IrO<sub>6</sub>PtSn in Cm, No. 8 / SevenNet-0 (machine-learned potential) (remark: doubtful: it includes the strain energy of another functional's geometry) / ΔH<sub>mix</sub> relative to SnPt<sub>2</sub>O<sub>6</sub> (C2/m) and SnIr<sub>2</sub>O<sub>6</sub> (C2/m): -2.018 meV/atom